| formula | space group | method | result |
|---|---|---|---|
| TiRhPtCu | F-43m | r2SCAN | colour CIELAB (L*) 79; colour CIELAB (a*) -5; colour CIELAB (b*) -3; colour CIELAB (C*) 6 |
| strontium platinum tin silicide SrPtSn2Si | No. 107 | r2SCAN | electrons per atom (filled shells, Si 3p) 3.0; band centre from the Fermi level (filled shells, Si 3p) -3.32 eV |
| Ba4OCl6 | No. 186 | r²SCAN+rVV10 | electron density of states mass 0.54 m_e; effective density of conduction states at 300 K 9.9e+18 per cm³; distance to the next conduction band 0.14 eV; hole mass 11 m_e; hole density of states mass 14 m_e; effective density of valence states at 300 K 1.3e+21 per cm³ |
| RuAl2 intermetallic | No. 139 | r2SCAN | interband onset 0.61 eV; sunlight absorbed by an opaque piece 56 %; daylight through a 10 nm film 29 %; width of hyperbolic range 0.00 eV; mean interband ε2 from 800 to 2500 nm 4.3 |
| C2H8N2 | No. 14 | r²SCAN+rVV10 | hole mass (at 14° from the normal to the bc plane) 1.7 m_e; hole mass (along b) 2.1 m_e; hole mass (at 14° from c) 4.3 m_e |
| copper scandium sulfide Cu3ScS3 | No. 148 | r2SCAN | electrons per atom (filled shells, Cu 3d) 9.7; band centre from the valence band top (filled shells, Cu 3d) -2.46 eV; electrons per atom (filled shells, Sc 3d) 1.8; electrons per atom (filled shells, S 3p) 4.9; band centre from the valence band top (filled shells, S 3p) -4.45 eV |
| calcium lanthanum telluride CaLa4Te5 | No. 139 | r²SCAN+rVV10 | colour CIELAB (L*) 46; colour CIELAB (a*) 12; colour CIELAB (b*) 1; colour CIELAB (C*) 12 |
| Ti5Mn | P4/mmm | r2SCAN | interband ε2 (0.5 eV) 100; interband ε2 (0.75 eV) 58; interband ε2 (1 eV) 39; interband ε2 (1.25 eV) 27; interband ε2 (1.5 eV) 21; interband ε2 (2 eV) 20 |